We ran r²SCAN+rVV10 on the band of the skeletal bend at CH bonded to two C and Hf (mixed with the skeletal bend at C bonded to three C and Hf; Hf-C stretch of C bonded to three C and Hf; the 3rd highest in wavenumber of 3 such; 2 modes per cell) at the reacting site after the step O-H* + Hf(MeCp)2Me(OMe) → O-Hf(MeCp)2Me* + MeOH on α-cristobalite SiO2(101) with a single-silanol density of 4.9 nm⁻² (1.6 nm² cell) (remark: such values missed their lab check in r2SCAN+rVV10; the product may have lower forms) and found that its harmonic wavenumber of the band's lowest mode is 358 cm-1 and its harmonic wavenumber of the band's highest mode is 366 cm-1.
We ran r²SCAN+rVV10 on the band of the bend of CH bonded to two C and Ir (mixed with the C-C stretch of CH bonded to two C and Ir; bend of CH bonded to two C and Ru; the 3rd highest in wavenumber of 5 such; 2 modes per cell) at the reacting site after the step RuCp2 → Ru(C5H5)* + C5H5* on clean Ir(111) (1.0 nm² cell) (remark: such values missed their lab check in r2SCAN+rVV10; the product may have lower forms) and found that its harmonic wavenumber of the band's lowest mode is 1056 cm-1 and its harmonic wavenumber of the band's highest mode is 1065 cm-1.
When the band of the C-H stretch of CH bonded to two C (5 modes per cell) at the reacting site after the step Si-H* + SiPh(OMe)3 → Si-SiPh(OMe)2* + MeOH on H-terminated Si(100)-(2×1) (one H per dimer atom) (1.2 nm² cell) is calculated with r²SCAN+rVV10 (remark: the product may have lower forms), the harmonic wavenumber of the band's lowest mode is 3130 cm-1, the harmonic wavenumber of the band's highest mode is 3172 cm-1, the harmonic wavenumber (as seen by a field normal to the surface) is 3170 cm-1 and the harmonic wavenumber (as seen by a field parallel to the surface) is 3163 cm-1.